Computed values

Crystal  Symmetry  System  Theory  Remark  Result
first-order saddle point on the gas-phase protolysis pathway from SnCl4 + CH3SH to Sn(CH3S)Cl3 + HCl  -  S = 0 pathway  ωB97X-D3(BJ)  -  length of the forming H–Cl bond 1.58 Å; BO_Mayer(H–Cl) of the forming bond 0.44
R3m InGaZnO4 with Sb substituted for 4% of the In atoms (4.9×10²⁰ cm⁻³)  -  layered Ga/Zn ordering, periodically repeated neutral impurities, r2SCAN lattice of the pure host crystal, spin-orbit coupling not included  r2SCAN meta-GGA  not checked against measurements  doped-to-undoped conduction band velocity ratio at the filling level for one electron per dopant, corrected for supercell band folding 0.95; spectral weight of the unfolded conduction band at the level corresponding to one electron per dopant 81 %; site-projected CB weight on Sb (at the filling level for 1 electron/dopant) 3.6 %; projected weight of the undoped conduction band on the atom to be replaced, at the level one electron per dopant would reach 1.2 %
monoclinic HfO2  -  defect pair of N in an interstitial position and Zr replacing Hf, charge +2, spin 1/2, about C1 symmetry, nucleus: Hf with 7 O at 2.03 to 2.26 Å and 1 N at 2.93 Å, 2.93 Å from the atom with the most spin  r²SCAN on HSE06 geometries  the isotropic part lacks core polarization  A_iso(¹⁷⁷Hf) 22.5 MHz; ¹⁷⁷Hf anisotropic hyperfine parameter b (A∥ = a + 2b) 1.64 MHz
a-GaZnO (Ga:Zn = 1:2)  -  Zn atom (bonded to 4 O; 3.55 Å from the defect) at an O vacancy holding two H (charge +2; as one H on metal and a hydroxyl; the missing O was bonded to 1 Ga and 3 Zn; nearest metals Zn at 1.7 Å, Zn at 2.0 Å, Zn at 2.9 Å, Ga at 3.0 Å and Zn at 3.1 Å)  r2SCAN meta-GGA  such values missed their lab check; a learned potential made the glass; includes a lasting rearrangement of the glass  ⁶⁷Zn C_Q -42.3 MHz; EFG asymmetry parameter η 0.78
alpha-quartz O2Si  -  defect pair of As replacing Si and Al replacing Si, ground-state configuration in each charge state  HSEsol  the supercell may bias an open shell's anisotropy; not checked against measurements  dΔE_f/dε for (001) in-plane biaxial strain (positive in tension), q = +1, εF = 0 at the VBM 3 meV/%; lowest slope of formation energy vs. tensile strain among defect orientations, uniaxial stress along [100], charge +1, Fermi level at the valence band maximum -8 meV/%; upper limit over orientations of the formation energy vs. tensile strain slope, uniaxial stress along [100], charge +1, Fermi energy at the valence band edge 14 meV/%
In2O3 (amorphous)  -  In atom (bonded to 6 O at 2.12 to 2.53 Å), defect-free quenched configuration #5  HSE06 on r²SCAN geometries  such values missed their lab check, which had only other elements; a learned potential made the glass  ¹¹⁵In C_Q -163 MHz
splitting of Ir(CH2CHCH2)2* into co-products Ir(CH2CHCH2)* and CH2CHCH2* on the (100) face of iridium  -  -  harmonic transition-state theory on RPBE//rev-vdW-DF2  close to its periodic image, so may depend on the cell's size; an earlier saddle may be higher  decadic logarithm of the forward rate coefficient in s⁻¹ at 200 °C 8.3; decadic logarithm of the forward rate coefficient in s⁻¹ at 300 °C 9.0; decadic logarithm of the forward rate coefficient in s⁻¹ at 400 °C 9.5; log10 of the reverse rate constant in s⁻¹ at 300 °C, per site at unit coverages 6.9
reaction 3 Hf(N(CH3)2)4(g) + 9/2 N2H4(g) → Hf3N4(s) + 12 CH3NCH2(g) + 15/2 H2(g) + 5 NH3(g)  -  -  optB88-vdW//rev-vdW-DF2  this method missed its lab check, putting depositions too far uphill  electronic energy of reaction 2.84 eV; ΔrG at 200 °C, pi = 1 bar for every gas -10.71 eV; ΔrG at 300 °C, pi = 1 bar for every gas -12.98 eV; ΔrG at 400 °C, pi = 1 bar for every gas -15.28 eV
Al2Pt  Fm-3m, cubic  Ga diffusion via vacancies, substituting for Al, as a complex with a vacant Al site  RPBE on r²SCAN geometries  not checked against measurements; activation energies built on it missed their lab check  activation energy for migration in three dimensions 0.91 eV; highest saddle-point energy for solute jumps, relative to the most stable solute–vacancy pair 0.76 eV
added Hf atom in a-Ta39Al14N47  -  largest interstitial voids as initial sites, relaxed, arithmetic mean over sites  r2SCAN meta-GGA  not checked against measurements; a learned potential made the glass; an estimate, as the glass settled further at some sites  solution energy with bulk hafnium as the reference state -0.12 eV
clean Cu(111)  -  band of the symmetric C-H stretch of CH3 bonded to Si (3 modes per cell) at the reacting site after the step SiMe3(NMe2) → SiMe3* + NMe2*, cell covering 0.9 square nanometres  r²SCAN+rVV10  such values missed their lab check in r2SCAN+rVV10; the product may have lower forms  lowest harmonic normal-mode frequency within the band 2972 cm-1; maximum harmonic wavenumber among the band's modes 2977 cm-1
near-interface Ga vacancy, SiO2 on the polar faces of GaN  -  5.9 Å into GaN from interface 1, Ga-face GaN (0001) / SiO2, 4-fold N coordination  TASK  one site in one model; the defect moves or rebonds away from this site; not converged with the cell's size; an unsure charge correction; the same calculation in HSE06 missed its lab check  trap energy ET − EV for the +3/+2 transition, with respect to the GaN valence band 0.63 eV
single Sn adatom on fully H-passivated 4H-SiC(0001), one H on every outermost Si atom  -  -  HSE06//r²SCAN+rVV10  the same calculation in r2SCAN+rVV10 missed its lab check on barriers  hopping barrier along the easiest diffusion direction 0.124 eV
MoSi2  I4/mmm, tetragonal  K diffusion via vacancies, substituting for Si, as a complex with a vacant Si site  r2SCAN meta-GGA  -  QTAIM charge of K in the ground-state configuration 0.47 e; K magnetic moment in the lowest-energy configuration 0.03 μB; relaxation volume in the lowest-energy state 8.3 Å3; d_min(K-Mo) in the lowest-energy configuration 2.41 Å; d_min(K-Si) in the lowest-energy configuration 2.69 Å
O vacancy in the interfacial region of orthorhombic HfO2(100) on amorphous SiO2  -  5.8 Å inside o-HfO2 from interface #1, site with 3 Hf neighbours  TASK  one site in one model; the same calculation in HSE06 missed its lab check  U_eff = E(q+1) + E(q−1) − 2E(q) at q = +1 0.50 eV; U_eff = E(q+1) + E(q−1) − 2E(q) at q = 0 1.17 eV; U_eff = E(q+1) + E(q−1) − 2E(q) at q = -1 -0.03 eV
bond-breaking step MoO2Cl2* → MoOCl2* + O* on aluminum-precovered molybdenum (321), 5.4 Al nm⁻²  -  1.11 nm² of surface per periodic cell  optB88-vdW//rev-vdW-DF2  the same calculation in rev-vdW-DF2 missed its lab check on clean surfaces' barriers  apparent activation energy relative to the gas-phase reactant -4.96 eV; ΔETS relative to the clean surface (gas-phase reference for both) 0.85 eV